Computed values

crystal	symmetry	system	theory	intragranular κ$_{lat}$ along the a axis (grain size 100 nm) [W/m-K]	b-axis κ$_{ph}$ within one 100 nm crystallite [W/m-K]	intragranular κ$_{lat}$ along the c axis (grain size 100 nm) [W/m-K]
NdGaO3	Pnma	at 300 K	r2SCAN meta-GGA	3.7	4.4	4.3
Na$_2$ZnPt$_2$O$_6$	C2/m, monoclinic	temp. 600 K	r2SCAN meta-GGA	4.4	3.9	1.3
CuMgCoO$_4$	Imma, orthorhombic	temp. 300 K	r2SCAN+U	17	16	16
Cu6Fe2SnS8	P-4m2	at 300 K	r2SCAN meta-GGA	2.0	2.0	2.1